Computed values

When Ag2CdSnTe3Se (space group Cm, monoclinic) is calculated with GGA-PBEsol, the reflectance at 589 nm is 28.66 %, the refractive index at 589 nm is 3.086, the extinction coefficient at 589 nm is 0.779, the refractive index at 193 nm is 1.377 and the extinction coefficient at 193 nm is 2.085.

We ran r²SCAN on Mo substituting for Sc in Sc4C3 (space group I-43d) (1 in 16) and found that its reflectance at 589 nm is 43.43 %, its refractive index at 589 nm is 4.056, its extinction coefficient at 589 nm is 1.765, its refractive index at 193 nm is 2.090 and its extinction coefficient at 193 nm is 1.891.

We ran r²SCAN on ordered Ta1.5Nb1.5Pt (space group R32, rhombohedral) and found that its reflectance at 589 nm is 61.92 %, its refractive index at 589 nm is 4.055, its extinction coefficient at 589 nm is 4.129, its refractive index at 193 nm is 2.069 and its extinction coefficient at 193 nm is 2.447.

When CaIrO3 (space group Cmcm) is calculated with rMS-RPBEl, the reflectance at 589 nm is 20.08 %, the refractive index at 589 nm is 2.622, the extinction coefficient at 589 nm is 0.064, the refractive index at 193 nm is 2.308 and the extinction coefficient at 193 nm is 1.513.